| Formula | Symmetry | Functional | E_form [eV/atom] | experiment |
|---|---|---|---|---|
| VW₁₂Pb | I4/mmm | r2SCAN | 0.0 | - |
| CaCd₂Zn₃ | Cmmm | r2SCAN | -0.2 | - |
| MgHfAs₂ | P3̄m1 | r2SCAN | -1.0 | - |
| NaLaYAl7C7 | P3m1 | r2SCAN | -0.3 | - |
| MgSc₂Nb₄S₃ | I4/mmm | r2SCAN+rVV10 | -1.0 | - |
| Sc₂FeCo₅Si₂ | P4/mbm | r2SCAN | -0.4 | - |
| LiMgAlO₃ | P3₁12 | r2SCAN | -2.9 | - |
| ordered Hf₀.₂₅Ti₀.₇₅O₂ | P2/c | r2SCAN+rVV10 | -3.5 | - |
| Sr15Ta8MoO24N8 | P1 | r2SCAN | -2.7 | - |
| LaPd₄Al | P4/mmm | r2SCAN | -0.9 | - |
| Ti₅WAlSnO | Pmn2₁ | PBEsol | -0.8 | - |
| MgAlTe₂I | I4̄2d | r2SCAN+rVV10 | -0.8 | - |
| Cs₂PbW₃O₁₂ | P4₃32 | r2SCAN | -2.2 | - |
| half-Heusler ZrPdGe | F4̄3m | r2SCAN+rVV10 | -0.9 | - |
| TlBiMoO₅ | P1̄ | PBEsol | -1.6 | - |
| Zn₂Sc₃In₅Sn₂O₁₈ | P3 | r2SCAN | -2.3 | - |
| KPbBiTeO₆ | R3̄ | r2SCAN | -1.4 | - |
| MgAl₂ZrN₄ | R3̄m | r2SCAN | -1.4 | - |
| Sr₁₆Ca₇AlW₇SbO₄₈ | P1 | r2SCANh | -3.0 | - |
| Mg₄CdIn₂Ga₄O₈(PO₄)₄ | C2/m | r2SCAN+rVV10 | -2.4 | - |
| Cs₂TeS₂ | Cmc2₁ | r2SCAN+rVV10 | -1.0 | - |
| Ti₅MoN₆ | P4/mmm | r2SCAN | -1.6 | - |
| Ta₂GaN | P6₃/mmc | r2SCAN | -0.7 | - |
| In₁₅Sn₁₆SbO₅₆ | R3̄m | r2SCAN | -1.7 | - |
| In3Al3SiS8 | C2 | r2SCAN+rVV10 | -0.9 | - |
| BaGeAs₂O₆ | Pa3̄ | r2SCAN | -1.8 | - |
| CeAl₂ | I4₁/amd | r2SCAN | -0.4 | CeAl2 (Fd-3m): formation enthalpy = -39 kcal/mol (298 K) |
| Lu₂Hf₂N₃ | R3̄m | r2SCAN | -1.8 | - |
| Y₅AlTe₄ | C2/m | r2SCAN | -1.3 | - |
| K₅CuSb₂ | R3̄m | r2SCAN+rVV10 | -0.5 | - |
| MnAu₃Sn₄ | P6₃mc | r2SCAN | -0.1 | - |
| Mg3Sc4O9 | C2/m | PBEsol | -3.2 | - |